{"formula": "tetragonal Co2NiAl", "sg": "P4/mmm", "xc": "MEAM (force field)", "remark": "doubtful: the cell and its end members may not have kept one structure", "energy of mixing from Ni3Al and Co3Al in the Pm-3m structure [meV/atom]": 10.59}
{"formula": "tetragonal Co5NiAl2", "sg": "I4/mmm", "xc": "PET-OMat-S (machine-learned potential)", "remark": "doubtful: the cell and its end members may not have kept one structure", "energy of mixing from Ni3Al and Co3Al in the Pm-3m structure [meV/atom]": 5.962}